DFT results

The reaction SiHCl3 → SiHCl2* + Cl* (dissociative adsorption) on bare TiN(100) (1.16 nm² cell) was studied in r²SCAN+rVV10, where its q_Bader of the reacting Ti atom at the TS equals 1.86 e, its q_Bader of the reacting N atom at the TS equals -2.16 e, its q_Bader of the reacting Si atom at the TS equals 2.96 e and its q_Bader of the reacting Cl atom at the TS equals -0.74 e.